DFT results

Q: What does SG4 give for a Pb_Sb center in SbTeSe (space group C2/m, no. 12) (1 out of 12) (remark: doubtful: it includes the strain energy of another functional's geometry)?
A: The energy of substitution is 0.1 eV.